Task: estimate the r²SCAN result for Ag substituting for Ti at the (113) twin boundary in C54 TiSi₂ (solute coverage 1.4 nm⁻², axes a < b < c).
Answer: minimum Ag-Si distance 2.54 Å, minimum Ag-Ti distance 3.11 Å, Q_Bader of solute Ag -0.40 e and segregation-induced normal expansion of the grain boundary, relative to the undecorated boundary 0.05 Å